DFT results

formula  space group  system  experiment  functional  remark  result
trigonal ordered InSe₀.₅S₀.₅  P-3m1  -  -  PBE+D3(BJ)  -  E_f -0.53 eV/atom
CdGa4As4S  R3m  -  -  DFT (r2SCAN)  -  V/N 23.2 Å³/atom
V6Pt7Ga16  Fm-3m  -  -  DFT-PBE  -  a 12.37 Å
tetragonal Fe1 Pt3  P4/mmm  under uniaxial strain of +1.6% in the [001] direction  -  DFT-PBEsol  -  average lateral strain -0.582 %
orthorhombic Co1 Fe2 Rh1  Cmcm  under biaxial strain of -1.5% in the (001) plane  -  DFT-PBE  -  longest Rh bond length in the first coordination shell 2.910 Å; εzz (z normal to the (001) plane) 1.242 %
Bi1 Sb1 Sn1 Te4  -  ultrathin sheet  -  DFT (r2SCAN)  doubtful  E_vac − E_VBM 5.18 eV
monoclinic As4 In5 N1  Cm  -  -  SevenNet-l3i5 (machine-learned potential)  -  E_f -0.10 eV/atom
tetragonal Ag1 I1 O4  I-42m  under biaxial strain of +2% in the (001) plane  unstrained Ag1 I1 O4 (I41/a): band gap = 1.69 eV (direct)  GW (G₀W₀@LDA)  -  computed E_gap 1.89 eV